Calculated properties

F-substituted β-Si3N4(10-10) (4.5 N nm⁻² removed from the bare surface, 3 F added per N removed), 1.32 nm² cell; r2SCAN+rVV10 (remark: a rebuilt layer, which a real surface needn't reach; from a provisional projection); average Si-N back-bond ICOHP before surface modification (bonds that stay intact, surface Si that receives 2 added F) -9.70 eV; mean ICOHP of the intact Si–N back bonds after modification, for surface Si bonded to 2 added F -8.29 eV